First-principles data

[r2SCAN] Mg2LaZn2Sn2(11-20) surface [R-3m, No. 166], 9.4-Å-thick slab: density of states within about 0.2 eV of the Fermi level = 0.377 states/eV per atom
[optPBE-vdW] WCr5(110) surface [C2/m, No. 12], 11.0-Å-thick slab: density of states within about 0.2 eV of the Fermi level = 1.025 states/eV per atom